First-principles data

Ag5Fe4Ga3Se12 (C2) by r2SCAN meta-GGA -> largest local moment 3.50 μ_B, saturation magnetization 0.00 T, energy change from FM to the most stable non-FM ordering -178 meV per magnetic atom